Computed values

1. MoWS4 in P-3m1: GFN1-xTB (tight binding) (remark: doubtful: it relaxed to a cell whose proportions differ from the given one's by over 8%) cell volume per atom 17.3 Å³/atom
2. Ni$_2$MgO$_4$ in Fd$\bar{3}$m, cubic, ferromagnetic: DFT (PBEsol) cell volume per atom 9.8 Å³/atom